Computed values

## S for Si in plane 1 (site 3, with 6 Ti and 2 Si as neighbours) at a contact of amorphous Ti0.50Si0.50 on Si, sample 11
a tunnelling model on HSE06 with spin–orbit coupling results
log10 of the specific contact resistivity in Ω·cm²: -8.82

## As at film void site 1 (neighbors Ti ×1, Ge ×4, Si ×4) in a-Ti0.50(Si,Ge)0.50/Si0.5Ge0.5 contact stack sample #3
a tunnelling model on HSE06 with spin–orbit coupling results
log10 of the specific contact resistivity in Ω·cm²: -8.68

## Ga_Si point defect in layer 2 of Si0.5Ge0.5/a-Ti0.50(Si,Ge)0.50 interface sample 2 (site 2, coordination environment: 1 Ti, 2 Ge, 2 Si)
a tunnelling model on HSE06 with spin–orbit coupling results
log10 of the specific contact resistivity in Ω·cm²: -8.76

## phosphorus replacing silicon at site 2 (surrounded by 1 Co and 4 Si) in atomic plane 2 of sample 1 of an amorphous Co0.50Si0.50 contact on silicon
a tunnelling model on HSE06 with spin–orbit coupling results
log10 of the specific contact resistivity in Ω·cm²: -8.79

## silicon contacted by amorphous Ti0.33Si0.67 (sample 4) with Al in place of Si at site 2 of plane 2 (4 neighboring Si atoms)
a tunnelling model on HSE06 with spin–orbit coupling results
log10 of the specific contact resistivity in Ω·cm²: -9.20

## silicon contacted by amorphous Ti0.50Si0.50 (wide sample 1) with B in place of Si at site 1 of plane 3 (4 neighboring Si atoms)
a tunnelling model on HSE06 (VASP, unrelaxed) results
log10 of the specific contact resistivity in Ω·cm²: -8.41

## Sb for Si in plane 1 (site 3, with 4 Co and 2 Si as neighbours) at a contact of amorphous Co0.50Si0.50 on Si, sample 2
a tunnelling model on HSE06 with spin–orbit coupling results
log10 of the specific contact resistivity in Ω·cm²: -8.87

## silicon contacted by amorphous Ti0.33Si0.67 (sample 1) with P in place of Si at site 1 of plane 5 (4 neighboring Si atoms)
a tunnelling model on HSE06 with spin–orbit coupling results
log10 of the specific contact resistivity in Ω·cm²: -9.50

## phosphorus impurity replacing the silicon atom at site 3 (surrounded by 4 Ti and 2 Si) in atomic plane 1 of sample 6 of an amorphous Ti0.50(Si,Ge)0.50 contact to Si0.5Ge0.5
a tunnelling model on HSE06 with spin–orbit coupling results
log10 of the specific contact resistivity in Ω·cm²: -8.69